DFT results

r2SCAN with HSE06's shift run on amorphous As5S85Se10 (remark: a learned potential made the glass) finished: real part of the refractive index at 1550 nm = 2.162
r2SCAN+rVV10 run on amorphous Ta76La24 oxide (remark: a learned potential made the glass) finished: density = 7.449 g/cm3, Young modulus = 87.1 GPa, mean coordination of the cations = 6.27, mean bond length ⟨d⟩ = 2.135 Å, formation energy per atom = -3.23 eV/atom
r²SCAN run on amorphous Ge25In11Si5Se59 (remark: a learned potential made the glass) finished: static relative permittivity ε_r = 15.3
r²SCAN run on amorphous Zr50B40W10 (remark: a learned potential made the glass) finished: density = 7.315 g/cm3, mean bond length ⟨d⟩ = 2.778 Å, formation energy per atom = -0.298 eV/atom
r2SCAN with HSE06's shift run on amorphous Sb21Si15Te64 (remark: a learned potential made the glass; this method failed a lab check: Tauc gap, between like materials) finished: theoretical Tauc optical gap = 0.945 eV
r2SCAN+rVV10 run on amorphous 29.7B2O3-26.6Y2O3-43.8SiO2 (mol%) (remark: a learned potential made the glass) finished: density = 3.436 g/cm3, Young modulus = 78.8 GPa, mean coordination of the cations = 4.64, mean bond length ⟨d⟩ = 1.922 Å, formation energy per atom = -3.15 eV/atom
r2SCAN+rVV10 run on amorphous 69.5Ta2O5-20.3ZrO2-10.2TiO2 (mol%) (remark: a learned potential made the glass) finished: density = 6.958 g/cm3, Young modulus = 92.3 GPa, mean coordination of the cations = 5.68, mean bond length ⟨d⟩ = 1.973 Å, formation energy per atom = -3.10 eV/atom
HSE run on amorphous As24Ge11.5Se38.1Te26.4 (remark: a learned potential made the glass) finished: theoretical E_g (without band tails) = 1.87 eV
r2SCAN with HSE06's shift run on amorphous Ge46S49Te5 (remark: a learned potential made the glass) finished: real part of the refractive index at 1550 nm = 2.939
r2SCAN+D3 run on amorphous Si15Te85 (remark: a learned potential made the glass) finished: formation energy per atom = 0.0662 eV/atom
r²SCAN run on amorphous Co69Fe18B13 (remark: a learned potential made the glass) finished: density = 8.315 g/cm3, mean coordination = 12.3, mean bond length ⟨d⟩ = 2.454 Å, formation energy per atom = 0.0461 eV/atom
r2SCAN with HSE06's shift run on amorphous 42.4Lu2O3-27.1Ta2O5-30.5HfO2 (mol%) (remark: a learned potential made the glass) finished: theoretical Tauc optical gap = 5.00 eV, real part of the refractive index at 633 nm = 2.035
r²SCAN run on amorphous La65Si35 oxynitride with 20% N (remark: a learned potential made the glass) finished: formation energy per atom = -3.042 eV/atom
r²SCAN run on amorphous Fe65Nb20Co15 (remark: a learned potential made the glass) finished: density = 8.124 g/cm3, mean coordination = 12.6, mean bond length ⟨d⟩ = 2.655 Å, formation energy per atom = 0.120 eV/atom
r2SCAN with HSE06's shift run on amorphous Ge40Te55Se5 (remark: a learned potential made the glass; this method failed a lab check: Tauc gap, between like materials) finished: theoretical Tauc optical gap = 0.428 eV
r2SCAN+rVV10 run on amorphous B55N45 (2.973 g/cm3) (remark: a learned potential made the glass) finished: mean coordination = 3.73, mean bond length ⟨d⟩ = 1.556 Å, formation energy per atom = -0.812 eV/atom, hydrostatic stress (compression positive) = 6.9 GPa
r²SCAN run on amorphous 60ZrO2-40TiO2 (mol%) (remark: a learned potential made the glass) finished: static relative permittivity ε_r = 24.8
r2SCAN with HSE06's shift run on amorphous Ge25Si11Se64 (remark: a learned potential made the glass) finished: real part of the refractive index at 1550 nm = 2.437
r2SCAN with HSE06's shift run on amorphous Sb41Te31Se23S5 (remark: a learned potential made the glass; this method failed a lab check: Tauc gap, between like materials) finished: theoretical Tauc optical gap = 0.984 eV
r2SCAN+rVV10 run on amorphous Si0.8B0.2O0.422N0.985 (remark: a learned potential made the glass) finished: density = 2.747 g/cm3, Young modulus = 187 GPa, mean coordination of the cations = 3.80, mean bond length ⟨d⟩ = 1.671 Å, formation energy per atom = -1.50 eV/atom
r2SCAN+rVV10 run on amorphous C39Si31N30 at 3.157 g/cm³ (remark: a learned potential made the glass) finished: Young modulus = 329 GPa, mean coordination = 3.52, mean bond length ⟨d⟩ = 1.690 Å, formation energy per atom = -0.236 eV/atom, hydrostatic stress (compression positive) = 9.4 GPa
r2SCAN with HSE06's shift run on amorphous Sb35As20Sn15Se30 (remark: a learned potential made the glass) finished: real part of the refractive index at 1550 nm = 4.936
r2SCAN with HSE06's shift run on amorphous 62.1HfO2-24.2Lu2O3-13.7SiO2 (mol%) (remark: a learned potential made the glass) finished: theoretical Tauc optical gap = 5.61 eV, real part of the refractive index at 633 nm = 1.995
r2SCAN+rVV10 run on amorphous Hf0.52Al0.48O0.704N0.704 (remark: a learned potential made the glass) finished: density = 7.277 g/cm3, Young modulus = 165 GPa, mean coordination of the cations = 5.06, mean bond length ⟨d⟩ = 2.020 Å, formation energy per atom = -2.46 eV/atom